Li₂TlAsBr₆ (R3̄) / DFT-LDA / energy of formation: -1.21 eV per atom
NbMo2W (P4/mmm) / HSE06 hybrid DFT / density of states within about 0.4 eV of the Fermi level: 0.373 states/eV per atom / highest zone-centre vibration of the computed cell: 283.2 cm⁻¹ / energy of mixing from NbW3 and NbMo3 in the P4/mmm structure: -26.67 meV/atom
Ag₂CdGeSeS₃ (Cm) / r2SCAN meta-GGA / density: 5.028 g/cm³ / mean distance to the nearest neighbour: 2.368 Å / lattice constant a: 8.085 Å / lattice constant b: 7.960 Å / lattice constant c: 7.131 Å / β of the conventional cell: 124.0 °
fluorite CaF₂ / r2SCAN meta-GGA / lowest optical phonon at the zone centre (negative if imaginary): 262.1 cm⁻¹ / mean electronic relative permittivity: 2.192 / long-wavelength refractive index (mean over directions): 1.480 / birefringence (extraordinary less ordinary index): 0.000 [experiment: electronic permittivity = 2.05, refractive index = 1.4338 (polycrystal, at 589 nm, 297 K, hot-pressed, 99.998% dense, spectrometer); CaF2 (Fm-3m): size of the birefringence = 0.0025 (evaporated film, from columnar microstructure, optic axis normal to film)]
BiSeBr (P6₃mc), +2.25% biaxial strain parallel to (0001), zero out-of-plane strain / DFT-LDA / energy relative to the unstrained cell: 6.920 meV/atom / mean in-plane stress, positive in tension: 1.666 GPa
In4Se5S (Pm), on the lattice of Sc4Se5S / PET-MAD-S 1.6 (machine-learned potential) (remark: without LO-TO splitting) / top optical phonon: 307 cm⁻¹
SrCaCoAl (Cm) / SevenNet-0 (machine-learned potential) / volume: 29.3 Å³ per atom
YGaO₂Se (P4mm) / DFT (PBEsol) (remark: doubtful) / hole mass (harmonic mean over directions): 0.584 m_e
ReSSe (P3̄m1) / OFR2 / density of states within about 0.2 eV of the Fermi level: 0.644 states/eV per atom
CaScNi₂Al₄ intermetallic (Amm2) / r2SCAN meta-GGA / density of states within about 0.2 eV of the Fermi level: 0.476 states/eV per atom
LiAl₃ intermetallic (Cmmm) / DFT (PBEsol) / computed band gap: 0.00 eV
NaBeP (P4/nmm) / MACE-MPA-0 (machine-learned potential) / volume: 15.7 Å³ per atom